According to MACE-MPA-0 (machine-learned potential), the (001) face of alpha-cristobalite-like CO2 (P41212) (4.2 Å film) has a surface energy γ of -0.64 J m-2. According to r2SCAN, the (110) face of L21 NbFe2Al (8.4 Å film) (remark: doubtful: it includes the strain energy of another functional's geometry) has a surface energy γ of 3.02 J m-2. At the r2SCAN level, the (10-10) face of hcp Hf (10.9 Å film) shows a surface energy γ of 2.10 J m-2. According to PBE, the (10-10) surface of NiFe (R-3m) (3.6 Å film) has a surface energy γ of 2.21 J m-2.